DFT results

With r2SCAN, we obtain for Sn2P2S6 [#7] a spontaneous polarization of 35.2 μC cm⁻², a switching energy barrier ΔE (upper limit) of 14.3 meV per atom, a polar well depth ΔE per atom (upper bound) of 6.5 meV per atom, an upper limit on the intrinsic ferroelectric switching field Esw of 9.8 MV/cm and an excess energy of the non-polar reference phase over the polar crystal of 6.5 meV per atom. In experiments on Sn2P2S6 (Pc), the spontaneous polarisation is 15 μC/cm² (ferroelectric, single crystal, 293 K, optical hysteresis loop).